Simulation summary

compound, space group, theory, density of electronic states at εF [per eV per atom]
Pd3Zn, P63/mmc, r2SCAN, 1.15
Y8Ge5As, I-4, r2SCAN, 0.73
BaCu3Se3, Pm-3n, r2SCAN, 0.24
Hf4Zr3, P63/m, r2SCAN, 0.71
Mg4Rh, I4/m, r2SCAN, 0.32
CaAuZnAl2, Imm2, r2SCAN, 0.39
Ta2MoAu, P4/mmm, r2SCAN, 0.70
BaNiCuP2, I-4m2, r2SCAN, 0.59
Y4PI5, C2/m, r2SCAN+rVV10, 0.28
Sc6AuP2Se3, C2/m, r2SCAN, 0.51
ScCu12, I4/mmm, r2SCAN, 0.39
ordered Mg0.5Zn1.5Pt, P6/mmm, r2SCAN, 0.33